DFT results

## reaction Ru(C2H5)Cp(CO)2* + O* → Ru(C2H5)Cp(CO)* + CO2* on Ru(0001) precovered with 7.5 O per nm², 1.59 nm² surface supercell
harmonic transition-state theory on RPBE//rev-vdW-DF2 results
remark: an adsorbed state may be short-lived; the barrier may be too low, as DFT didn't follow the whole path; may be too fast, as any rise to the separated fragments isn't counted
log10 of the forward rate constant in s⁻¹ (200 °C, per site at unit coverages): -4.4
log10 of the forward rate constant in s⁻¹ (300 °C, per site at unit coverages): -1.3
log10 of the forward rate constant in s⁻¹ (400 °C, per site at unit coverages): 0.9

## breakdown of BH$_2$N(CH$_3$)$_2$ already adsorbed on molybdenum (110) into N(CH$_3$)$_2$* and BH$_2$*
harmonic transition-state theory on RPBE//rev-vdW-DF2 results
log10 of the forward rate constant in s⁻¹ (200 °C): 2.4
log10 of the forward rate constant in s⁻¹ (300 °C): 4.4
log10 of the forward rate constant in s⁻¹ (400 °C): 5.9
log10 of the backward rate constant in s⁻¹ (300 °C, per site at unit coverages): 5.9
log10 of the reaction probability per collision from the gas (300 °C): -1.9

## reaction Si3H8* → SiH3SiH2* + SiH3* on Si-terminated tetragonal MoSi2(112) precovered with 16.9 Si per nm², 1.24 nm² surface supercell
harmonic transition-state theory on optB88-vdW//rev-vdW-DF2 results
remark: the same calculation in rev-vdW-DF2 missed its lab check on clean surfaces' barriers; the surface itself rearranges; the layer rearranges into a lower form than its reference; the layer has a lower arrangement that the search missed; counts from the reactant's rearranged layer
log10 of the forward rate constant in s⁻¹ (200 °C): 3.6
log10 of the forward rate constant in s⁻¹ (300 °C): 5.1
log10 of the forward rate constant in s⁻¹ (400 °C): 6.2
log10 of the backward rate constant in s⁻¹ (300 °C, per site at unit coverages): -6.7

## the reaction Ta(NH2)(HI)I* → Ta(NH2)I* + HI* on N-terminated ε-TaN(10-11)
harmonic transition-state theory on r2SCAN+rVV10//rev-vdW-DF2 results
remark: the same calculation in rev-vdW-DF2 missed its lab check on barriers; only an estimate, as no saddle converged
log10 of the forward rate constant in s⁻¹ (200 °C): 8.8
log10 of the forward rate constant in s⁻¹ (300 °C): 9.5
log10 of the forward rate constant in s⁻¹ (400 °C): 10.0
log10 of the backward rate constant in s⁻¹ (300 °C, per site at unit coverages): 5.3

## reaction Ti(CH3)* → Ti* + CH3* on Si-terminated C54-TiSi2(111)
harmonic transition-state theory on optB88-vdW//rev-vdW-DF2 results
remark: the same calculation in rev-vdW-DF2 missed its lab check on barriers
log10 of the forward rate constant in s⁻¹ (200 °C): 7.4
log10 of the forward rate constant in s⁻¹ (300 °C): 8.1
log10 of the forward rate constant in s⁻¹ (400 °C): 8.6
log10 of the backward rate constant in s⁻¹ (300 °C, per site at unit coverages): 11.6

## surface reaction CF$_2$_ads → CF_ads + F_ads on single-crystal Rh(111)
harmonic transition-state theory on r2SCAN+rVV10//rev-vdW-DF2 results
remark: the same calculation in rev-vdW-DF2 missed its lab check on barriers; the slab's lower magnetic state isn't used
log10 of the forward rate constant in s⁻¹ (200 °C): 9.0
log10 of the forward rate constant in s⁻¹ (300 °C): 9.7
log10 of the forward rate constant in s⁻¹ (400 °C): 10.1
log10 of the backward rate constant in s⁻¹ (300 °C, per site at unit coverages): 2.0

## breakdown of CCHCCHCO already adsorbed on nickel (111) into CHCCHC* and CO*
harmonic transition-state theory on RPBE//rev-vdW-DF2 results
log10 of the forward rate constant in s⁻¹ (200 °C): 7.5
log10 of the forward rate constant in s⁻¹ (300 °C): 8.6
log10 of the forward rate constant in s⁻¹ (400 °C): 9.4
log10 of the backward rate constant in s⁻¹ (300 °C, per site at unit coverages): -0.3

## scission of surface-bound CH$_3$C(C)CH into surface-bound CH$_3$CCH and a carbon adatom on the Al/Co termination of CoAl(110)
harmonic transition-state theory on rev-vdW-DF2 results
remark: this method missed its lab check on barriers
log10 of the forward rate constant in s⁻¹ (200 °C): 5.8
log10 of the forward rate constant in s⁻¹ (300 °C): 7.0
log10 of the forward rate constant in s⁻¹ (400 °C): 7.9
log10 of the backward rate constant in s⁻¹ (300 °C, per site at unit coverages): 2.4

## reaction Ir(acac)3* → Ir(CH3C(O)CC(CH3)O)(acac)2* + H* on Ir(111) precovered with 1.2 acac per nm², 1.61 nm² cell, acac: acetylacetonate
harmonic transition-state theory on r2SCAN+rVV10//rev-vdW-DF2 results
remark: the same calculation in rev-vdW-DF2 missed its lab check on clean surfaces' barriers; may be too fast, as any rise to the separated fragments isn't counted
log10 of the forward rate constant in s⁻¹ (200 °C): 11.5
log10 of the forward rate constant in s⁻¹ (300 °C): 11.8
log10 of the forward rate constant in s⁻¹ (400 °C): 12.1

## adsorbed Ti(C$_2$H$_5$)(CH$_3$)Cl$_2$ + adsorbed H → adsorbed Ti(CH$_3$)Cl$_2$ + adsorbed C$_2$H$_6$ on Al-terminated Al$_3$Ti(110)
harmonic transition-state theory on rev-vdW-DF2 results
remark: this method missed its lab check on barriers
log10 of the forward rate constant in s⁻¹ (200 °C, per site at unit coverages): 4.4
log10 of the forward rate constant in s⁻¹ (300 °C, per site at unit coverages): 6.0
log10 of the forward rate constant in s⁻¹ (400 °C, per site at unit coverages): 7.1
log10 of the backward rate constant in s⁻¹ (300 °C, per site at unit coverages): 1.7